Calculated properties

NbIrCo (#194) by TM → near-Fermi-level density of states (DOS, window half-width ≈ 0.2 eV) 0.773 states/eV per atom
Y$_{2}$NiSi (#38) by HSE → near-Fermi-level density of states (DOS, window half-width ≈ 0.2 eV) 0.429 states/eV per atom, mean Fermi velocity ⟨v$_{F}$⟩ 3.338 10⁵ m/s, isotropic shear modulus μ (Hill approximation) 41.04 GPa, isotropic Young's modulus in the Voigt–Reuss–Hill (VRH) scheme 105.0 GPa, VRH Poisson's ratio 0.279, polycrystalline longitudinal sound velocity 5.102 km s⁻¹
Zr$_{3}$N$_{2}$ (#166), under 1.5 GPa by SCAN+rVV10 (remark: doubtful: the average over energy may be far from the value at the Fermi level itself, and can even change the other way) → near-Fermi-level density of states (DOS, window half-width ≈ 0.2 eV) 0.438 states/eV per atom
LaPdGe (#109) by r²SCAN → near-Fermi-level density of states (DOS, window half-width ≈ 0.2 eV) 0.549 states/eV per atom
BaSrAlGe (#38) by r²SCAN → near-Fermi-level density of states (DOS, window half-width ≈ 0.2 eV) 0.491 states/eV per atom, mean Fermi velocity ⟨v$_{F}$⟩ 2.902 10⁵ m/s, intraband plasma frequency ω$_{p}$ (isotropic average) 1.960 eV, directionally averaged resistivity–mean free path product 44.15 10⁻¹⁶ Ω m²
Cs2NaHgF6 (Fm-3m), at 4 GPa by vdW-DF-C09 (remark: doubtful: the average over energy may be far from the value at the Fermi level itself, and can even change the other way) → near-Fermi-level density of states (DOS, window half-width ≈ 0.2 eV) 0.823 states/eV per atom
Ba$_{2}$CuZnAl$_{2}$ (#187) by GGA-PBEsol → near-Fermi-level density of states (DOS, window half-width ≈ 0.2 eV) 1.003 states/eV per atom, intraband plasma frequency ω$_{p}$ (isotropic average) 4.146 eV, ħω_p,ab 4.705 eV, directionally averaged resistivity–mean free path product 13.48 10⁻¹⁶ Ω m², basal-plane resistivity scaling figure of merit (ρ$_{0λ}$) 11.62 10⁻¹⁶ Ω m²
HfZrMn4 (F-43m), -1% uniaxial strain along [110] by GGA-PBEsol → near-Fermi-level density of states (DOS, window half-width ≈ 0.2 eV) 1.077 states/eV per atom, degree of spin polarisation around E$_{F}$ 36.58 %, max. atomic spin moment m$_{s}$ 0.858 Bohr magnetons, energy relative to the unstrained structure 0.701 meV atom⁻¹, uniaxial stress σ (positive in tension) -1.553 GPa
Cs$_{2}$AuPbF$_{6}$ (#225) by GGA-PBEsol → near-Fermi-level density of states (DOS, window half-width ≈ 0.2 eV) 0.183 states/eV per atom, elastic stiffness coefficient c$_{11}$ 39.99 GPa, elastic stiffness coefficient c$_{12}$ 62.30 GPa, elastic stiffness coefficient c$_{44}$ 9.65 GPa
TiCu4Al3 (P4/mmm) by r²SCAN → near-Fermi-level density of states (DOS, window half-width ≈ 0.2 eV) 0.308 states/eV per atom
La$_{4}$Ti$_{2}$MgZnN$_{2}$ (#139) by HISS → near-Fermi-level density of states (DOS, window half-width ≈ 0.2 eV) 0.464 states/eV per atom, degree of spin polarisation around E$_{F}$ 16.38 %, max. atomic spin moment m$_{s}$ 0.759 Bohr magnetons
DyY$_{2}$Si$_{6}$ (#166) by GGA-PBEsol → near-Fermi-level density of states (DOS, window half-width ≈ 0.2 eV) 1.101 states/eV per atom, degree of spin polarisation around E$_{F}$ -49.66 %, max. atomic spin moment m$_{s}$ 4.624 Bohr magnetons
Ni$_{5}$Al (#65), -3% [001] uniaxial strain by GGA-PBEsol → near-Fermi-level density of states (DOS, window half-width ≈ 0.2 eV) 1.128 states/eV per atom, degree of spin polarisation around E$_{F}$ -43.03 %, max. atomic spin moment m$_{s}$ 0.299 Bohr magnetons, energy relative to the unstrained structure 3.974 meV atom⁻¹, uniaxial stress σ (positive in tension) -3.853 GPa
AuSnAs (P3m1) by LDA → near-Fermi-level density of states (DOS, window half-width ≈ 0.2 eV) 0.449 states/eV per atom
Ti$_{2}$Pt$_{2}$NiCuAl$_{2}$ (#115) by HSEsol → near-Fermi-level density of states (DOS, window half-width ≈ 0.2 eV) 0.382 states/eV per atom, isotropic shear modulus μ (Hill approximation) 29.18 GPa, isotropic Young's modulus in the Voigt–Reuss–Hill (VRH) scheme 83.44 GPa, elastic stiffness coefficient c$_{11}$ 293.4 GPa, elastic stiffness coefficient c$_{12}$ 114.4 GPa, elastic stiffness coefficient c$_{13}$ 184.8 GPa
In$_{5}$Sn (#5) by HSE → near-Fermi-level density of states (DOS, window half-width ≈ 0.2 eV) 0.404 states/eV per atom
ZnAlBiS (R3m) by HSE → near-Fermi-level density of states (DOS, window half-width ≈ 0.2 eV) 0.026 states/eV per atom
Ca$_{2}$Pt$_{3}$Cu (#166) by optB86b-vdW → near-Fermi-level density of states (DOS, window half-width ≈ 0.2 eV) 0.558 states/eV per atom
ZrFe$_{4}$Au (#216), under biaxial strain of -0.5% in the (001) plane by HSE → near-Fermi-level density of states (DOS, window half-width ≈ 0.2 eV) 0.522 states/eV per atom, degree of spin polarisation around E$_{F}$ -7.73 %, max. atomic spin moment m$_{s}$ 3.003 Bohr magnetons, energy relative to the unstrained structure 0.511 meV atom⁻¹, average in-plane stress (σ$_{xx}$ + σ$_{yy}$)/2 (tensile > 0) -1.195 GPa
Cu$_{2}$Al$_{3}$ (#164), +2% [11$\bar{2}$0] uniaxial strain, lateral dimensions fixed by HSE → near-Fermi-level density of states (DOS, window half-width ≈ 0.2 eV) 0.224 states/eV per atom, energy relative to the unstrained structure 3.527 meV atom⁻¹, uniaxial stress σ (positive in tension) 3.466 GPa
IrPt$_{2}$Pd (#123) by r²SCAN → near-Fermi-level density of states (DOS, window half-width ≈ 0.2 eV) 1.608 states/eV per atom, mean Fermi velocity ⟨v$_{F}$⟩ 3.069 10⁵ m/s
VRu$_{2}$Si (#225) by LAK (remark: not the ground state) → near-Fermi-level density of states (DOS, window half-width ≈ 0.2 eV) 0.547 states/eV per atom, mean Fermi velocity ⟨v$_{F}$⟩ 2.123 10⁵ m/s, degree of spin polarisation around E$_{F}$ 99.82 %, max. atomic spin moment m$_{s}$ 1.065 Bohr magnetons
NiW$_{3}$B$_{4}$ (#8), +3.6% shear, axes [100] and [010] by AM05 → near-Fermi-level density of states (DOS, window half-width ≈ 0.2 eV) 0.374 states/eV per atom
MgCuSi (P4/nmm) by M06-SX → near-Fermi-level density of states (DOS, window half-width ≈ 0.2 eV) 0.216 states/eV per atom